Calculated properties

compound  space group  case  functional  remark  harmonic average of the effective mass of holes over crystal directions [mₑ]
RbAsF6 (rubidium hexafluoroarsenate)  R-3, rhombohedral  -2.4% uniaxial strain parallel to [0001]  GGA-PBE  doubtful  6.914
AuCrO2  C2/m, monoclinic  -  rSCAN  doubtful  0.704